DFT results

DFT-r2SCAN run on As substituting for Si at the Σ5 (001) twist grain boundary in diamond-cubic Si, substituting for Si 3.2 Å from the boundary plane, charge +1, one solute atom per 1.48 nm² (remark: not checked against measurements; no finite-size charge correction) finished: ΔE_seg (bulk Si substitutional reference, negative = exothermic segregation) = -0.17 eV